DFT results

Calculations on the transition state for the gas-phase protolysis reaction TaCl5 + HCOOH → Ta(HCOO)Cl4 + HCl (singlet path) with ωB97X-D3(BJ) yield a H-Cl distance (forming bond) of 1.29 Å and a forming-bond H-Cl Mayer BO of 0.95.
With ωB97M-V//ωB97X-D3(BJ), we obtain for anion dissociation (IrH(PF3)⁻ → Ir(PF3)⁻ + H, gas phase) (remark: not checked against measurements; includes a large, rough spin-orbit shift; a ground state's spin is unsure) a dissociation energy at 0 K of 4.03 eV.
With harmonic transition-state theory on r²SCAN+rVV10//rev-vdW-DF2, we obtain for cyclo[C(CH2CH2)CHCHCHCH]* + O* → cyclo[C(CHCH2)CHCHCHCH]* + OH* on Ru(10-11) (remark: the same calculation in rev-vdW-DF2 missed its lab check on barriers; only an estimate, as no saddle converged) a lg(k_f/s⁻¹) at 200 °C, site-normalised, unit coverages of 2.4, a lg(k_f/s⁻¹) at 300 °C, site-normalised, unit coverages of 4.3, a lg(k_f/s⁻¹) at 400 °C, site-normalised, unit coverages of 5.6 and a log₁₀(k_−1/s⁻¹), reverse step, per site with θ = 1 for each reacting adsorbate, T = 300 °C of 1.7.
Calculations on NH3 on GaAs(110) with full OH coverage of the top Ga atoms and full H coverage of the top As atoms (one per atom) (coverage 0.74 per nm², intact) with r²SCAN+rVV10 (remark: not checked against measurements; the surface is metastable, as it has a lower form; at best metastable, as a reacted form is lower in r2SCAN+rVV10; a bond of the surface opens) yield an energy of adsorption, negative when adsorption is favorable of -0.71 eV.
With HSE06 ΔSCF on r²SCAN+rVV10 geometries, we obtain for a C atom (in C4H12NSi; bonded to 3 H and N; one of 2 alike) of the adsorbed product of the step O-H* + SiMe2(NMe2)2 → O-SiMe2(NMe2)* + HNMe2 on amorphous SiO2 with 4.1 OH groups/nm² (coverage 0.69 per nm²) (remark: its lab check passed, but had no case like this; one small patch, and a learned potential made the glass; the surface is metastable, as it has a lower form; the product may have lower forms) a C 1s binding energy (referenced to the vacuum level of the adsorbate-free surface, calibrated to one measured line) of 291.27 eV.
With DD-r²SCAN, we obtain for an O-site vacancy in o-HfO2 [Pca21] (on the O site with 4 Hf neighbours at a mean 2.18 Å, net spin 0 μB at charge +2 and 1 μB at charge +1, in a metastable form at charge +1) a configuration-coordinate difference ΔQ between the q = +2 and q = +1 equilibrium geometries of 5.28 amu^½ Å and a maximum atomic displacement between charge states +2 and +1 of 0.30 Å.
With optB88-vdW//rev-vdW-DF2, we obtain for W((CH3)3CN) adsorbed on Si-terminated tetragonal WSi2(112) (remark: the same calculation in rev-vdW-DF2 missed its lab check) a ΔE_f [W(s), CH4(g), NH3(g), H2(g) reference] of 2.20 eV.
Calculations on a (100) slab in vacuum with 4 cation layers cleaved from bulk α-PbO2-type SnO2 (space group Pbcn) (indexed on a 4.7 × 5.7 × 5.2 Å cell, bare) with r²SCAN+rVV10 (remark: not checked against measurements) yield a diagonal component of the surface stress tensor along the 5.23 Å cell edge (tension positive) of -2.62 N/m, a surface stress f_⊥ (perpendicular to the 5.23 Å cell edge, positive for tension) of -1.14 N/m and an unsigned shear surface stress along the cell's 5.23 Å side of 0.00 N/m.
With DD-r²SCAN, we obtain for a W interstitial in zincblende Si0.5Ge0.5 (an ordered alloy, in its lowest form at each charge) (remark: not checked against measurements) a principal value of the isotropic elastic dipole tensor, P, for q = 0 (positive = expansive) of 2.7 eV.
With r²SCAN+rVV10, we obtain for a free-standing (010) film of 6 cation layers cut from polar orthorhombic (Pca21) Hf0.5Zr0.5O2 (polar axis c, Hf and Zr in alternate planes, at +1.5% biaxial strain, bare) (remark: the same calculation in HSE06 missed its lab check; it may have no barrier to the lower form; only metastable; the k-mesh can miss a band edge) a mean bulk-based ionization potential (IP) of the top and bottom surfaces of 7.83 eV.
Calculations on the gas-phase electron-impact dissociative ionization e + AgCl(CO) → AgCl⁺ + CO + 2e with B2GP-PLYP-D3(BJ)//ωB97X-D3(BJ) (remark: not checked against measurements) yield a thermochemical reaction threshold ΔE(0 K) of 11.03 eV.
With transition-state theory on optB88-vdW//r²SCAN+rVV10, we obtain for the reaction O-[C6H11]* + MoCl5 → O-MoCl4* + [C6H11]Cl at a full inhibitor layer of 3-hexyne (bound by hexyne + H* → C6H11*; 2.7 per nm²) on OH-terminated a-MoO3 (4.1 OH/nm²) as a model for molybdenum native oxide (1.46 nm² cell, gas at 10 Pa) (remark: not checked against measurements; a structure isn't fully relaxed; from a constrained structure, not a true saddle; one patch of a glass that a learned potential made; with estimated vibrations) a log10 of the net turnover frequency in s⁻¹ at 250 °C, neglecting competing reactions of -21.2, a log10 of the net turnover frequency in s⁻¹ at 400 °C, neglecting competing reactions of -16.8 and a log10 of the net turnover frequency in s⁻¹ at 550 °C, neglecting competing reactions of -14.0.